Within r²SCAN, YP3O9 (yttrium polyphosphate) in No. 20 is found to have a mean phonon frequency (Y) of 177 cm-1, a mean phonon frequency (P) of 649 cm-1 and a mean phonon frequency (O) of 529 cm-1.
Within r²SCAN, Ba2SrB6O12 in No. 167 is found to have a mean phonon frequency (Ba) of 96 cm-1, a mean phonon frequency (Sr) of 144 cm-1, a mean phonon frequency (B) of 908 cm-1 and a mean phonon frequency (O) of 511 cm-1.
MgZn3O4 in Pmn21 was studied in r²SCAN, where its mean phonon frequency (Mg) equals 356 cm-1, its mean phonon frequency (Zn) equals 186 cm-1 and its mean phonon frequency (O) equals 451 cm-1.
Within r²SCAN+rVV10, LaAsTe in No. 62 is found to have a mean phonon frequency of 118 cm-1, a Debye temperature of the mean phonon frequency of 227 K, a widest phonon gap of 0 cm-1, a zero point energy of 22.0 meV/atom and an isochoric specific heat at 298 K of 0.213 J/(g K).